First-principles data

crystal	symmetry	case	method	remark	result
C9H11Cd2NO13	P-1	(001) facet, terminated by H over 2 H (out of H2O), half a layer of H, O (out of H2O), O, HO and Cd, from the bulk band edges	r²SCAN+rVV10	-	electron affinity 3.5 eV
ZnTe	P63mc	Co on Zn's site, site 2b at 1/3 2/3 0.12	r²SCAN+rVV10 with HSE06 band edges	further charges may be stable	emission width at 300 K (hole capture at charge -1) 0.22 eV
Cs2Al2Si3O10	Fdd2	(010) surface, ending in AlO over O, from the bulk band edges	DFT (r2SCAN)	-	electron affinity 1.6 eV
Lu2MoO6	I-42m	(102) facet, terminated by O (out of LuO2) over LuO (out of LuO2) and MoO2, from the bulk band edges	DFT (r2SCAN)	-	ionization energy 7.0 eV
Na2Se·5H2O	Cmcm	-	r²SCAN+rVV10	-	layer electron affinity 1.69 eV; layer thickness between outermost nuclei 5.06 Å; layer spacing in the crystal 6.34 Å; shortest contact between layers 2.38 Å
Bi2Se3	C2/m	small hole polaron	r²SCAN+rVV10	no self-trapped carrier was found	trapping energy 0.00 eV
KHg2NpBr8	P-1	-	r²SCAN+rVV10	-	site moments (Np) 3.75 μB
2H-WS2	-	zinc at the tungsten position (Zn(W))	r²SCAN+rVV10 with HSE06 band edges	further charges may be stable	zero phonon line (hole capture at charge -2) 1.06 eV; relaxation energy (hole capture at charge -2) 0.05 eV; emission peak if radiative (hole capture at charge -2) 1.01 eV; emission width at 300 K (hole capture at charge -2) 0.12 eV
cubic Laves phase LaAl2	-	(111) facet, terminated by Al over La	DFT (r2SCAN)	-	work function 3.4 eV
Pr3TiSb5	P63/mcm	(10-10) surface, ending in Pr over Sb	r²SCAN+rVV10	-	work function 3.5 eV
Zn4CoO5	P3m1	(10-10) facet, terminated by Zn3Co2O5 over Zn5O5 and, on the other side, terminated by Zn5O5 over Zn3Co2O5	r²SCAN+U	-	mean surface energy 1.14 J/m²; filled surface states above valence top 0.43 eV; mean tensile surface stress averaged over directions -1.3 N/m
Sr6Bi3O2	I4/mmm	(103) surface, ending in Bi over 2 Sr	r²SCAN+rVV10	-	work function 3.8 eV
ZnInGaO4	R3m	zinc-site vacancy (V(Zn)), growth conditions most conducive to defect formation	r²SCAN with HSE06 band edges	further charges may be stable	formation energy with Fermi level in mid gap 4.32 eV
MgAs4	P41212	silicon at the arsenic position (Si(As)), Wyckoff site 8b, x = 0.07, y = 0.68, z = 0.8, growth conditions minimizing the defect formation energy	r²SCAN with HSE06 band edges	-	formation energy with Fermi level in mid gap 0.77 eV
monoclinic LaTaO4	-	cobalt at the tantalum position (Co(Ta)), growth conditions most conducive to defect formation	r²SCAN with HSE06 band edges	-	formation energy with Fermi level in mid gap 1.18 eV
SrSi7P10	P1	silicon on the phosphorus site (Si(P)), 1a (0.92, 0.64, 0.16)	r²SCAN with HSE06 band edges	-	zero phonon line (hole capture at charge -1) 0.81 eV; relaxation energy (hole capture at charge -1) 0.33 eV; mean phonon energy (hole capture at charge -1) 25 meV; classical barrier to nonradiative capture (hole capture at charge -1) 0.17 eV; emission peak if radiative (hole capture at charge -1) 0.48 eV; emission width at 300 K (hole capture at charge -1) 0.32 eV
Ba5Mg2	Ibam	(110) facet, terminated by half a layer of Ba over Mg	DFT (r2SCAN)	-	tensile surface stress averaged over directions 0.0 N/m
Zn2Ge2AsP3	C2	(100) surface, ending in half a plane of P over ZnGe	DFT (r2SCAN)	-	outer atoms move out from slab middle (P) 0.07 Å
baddeleyite-type HfO2	-	lanthanum–lanthanum defect pair (La(Hf)–La(Hf))	hybrid DFT (HSE06)	the host may rearrange around La_Hf–La_Hf(0)	binding energy (positive if they attract) (La_Hf(0) + La_Hf(0) → La_Hf–La_Hf(0)) 0.83 eV
Y6Ag5Au	Cmmm	(001) facet, terminated by half a layer of Ag over 3 Y	DFT (r2SCAN)	-	surface energy 1.2 J/m²
Ba2ZnBi2	Ibam	oxygen at the bismuth position (O(Bi))	hybrid DFT (HSE06)	further charges may be stable	transition level above valence band (+1/-1) 0.26 eV; transition level below conduction band (+1/-1) 0.29 eV
C12H6KN4O2S	P21/m	(10-1) surface, ending in H over H, C, half a plane of H, C, H, C, CH and N, from the bulk band edges	hybrid DFT (HSE06)	-	electron affinity 3.3 eV
BaZnSbF	P4/nmm	(102) surface, ending in ZnF over Sb	DFT (r2SCAN)	-	surface energy 0.4 J/m²
CoIr4	I4/m	(100) facet, terminated by half a layer of Co over Ir	DFT (r2SCAN)	-	tensile surface stress averaged over directions 2.7 N/m